{"formula": "tetragonal AgHfPd", "sg": "I4mm", "xc": "r2SCAN meta-GGA", "states at Fermi level with spin-orbit coupling [per eV per atom]": 0.34}
{"formula": "InSnSbS", "sg": "R3m", "xc": "r2SCAN+rVV10", "states at Fermi level with spin-orbit coupling [per eV per atom]": 0.005}